First-principles data

Formula, Symmetry, Case, Method, Remark, Result
AgFSSr, P4/nmm, -, PBEsol, -, directionally averaged hole effective mass (harmonic mean) 0.738 mₑ
Al7As6P, R3, -, r2SCAN, -, directionally averaged hole effective mass (harmonic mean) 0.282 mₑ
Hf2N2O, Cc, -, PBE, -, directionally averaged hole effective mass (harmonic mean) 1.105 mₑ
CdLi2Nb2O7, I4/mmm, at the lattice parameters of Li2SrNb2O7, PBE, doubtful, directionally averaged hole effective mass (harmonic mean) 2.267 mₑ
KNbS3, R3m, -, PBE, -, directionally averaged hole effective mass (harmonic mean) 0.683 mₑ; elastic stiffness coefficient c11 77.85 GPa; elastic stiffness coefficient c12 33.80 GPa; elastic stiffness coefficient c13 24.10 GPa; elastic stiffness coefficient c33 61.84 GPa
Ga2InP3, I-4m2, uniaxial strain ∥ [100]: -2.4%, PBEsol, -, directionally averaged hole effective mass (harmonic mean) 0.189 mₑ; energy relative to the unstrained structure 4.759 meV per atom; tension-positive uniaxial stress -2.950 GPa
Al2AsGa2P3, Pm, P = 1.5 GPa, PBEsol, -, directionally averaged hole effective mass (harmonic mean) 0.305 mₑ
ZnBi2PbO6, R3, -, PBEsol, -, directionally averaged hole effective mass (harmonic mean) 2.622 mₑ
NaAlTe2, I4/mcm, -1.5% biaxial strain in the (001) plane, PBE, doubtful, directionally averaged hole effective mass (harmonic mean) 0.468 mₑ
Mg3Y2Bi4, P-43m, -, PBE, -, directionally averaged hole effective mass (harmonic mean) 0.318 mₑ
phenacite-type germanium nitride, -, uniaxial strain ∥ [0001]: +2.4%, PBE, -, directionally averaged hole effective mass (harmonic mean) 1.431 mₑ; energy relative to the unstrained structure 7.543 meV per atom; tension-positive uniaxial stress 7.915 GPa
Al3As7Ga2In2, I-4m2, -, PBEsol, -, directionally averaged hole effective mass (harmonic mean) 0.117 mₑ